DFT results

Compound & Space group & Case & Method & Result \\
\hline
rhombohedral In4C2Sn & R3m & - & rev-vdW-DF2 & atomic volume 21.8 Å³/atom \\
monoclinic CaTiCd4Sb4 & P2/m & ε_[010] = -2.4%, uniaxial & PBE & magnetic moment per atom 0.19 μ_B/atom \\